DFT (PBEsol) predicts that a (10$\bar{1}$1)-oriented Cu1 Ni1 surface (R$\bar{3}$m) (4.3 Å film) has a DOS near E$_F$ (about ±0.2 eV) of 1.280 states/eV per atom, a spin polarization near the Fermi level of -69.44 % and a largest on-site spin moment of 0.552 Bohr magnetons.